DFT results

compound & space group & case & functional & remark & result \\
\hline
GaYH$_6$ & R$\bar{3}$m & - & PBEsol & without LO-TO splitting & top optical phonon 1497 cm⁻¹ \\
ZnCuNb & P$\bar{6}$m2 & lattice parameters set to NbIrZn values & vdW-DF3-opt1 & - & density of states within about 0.2 eV of the Fermi level 0.669 states/eV per atom; mean Fermi velocity 3.220 10⁵ m/s \\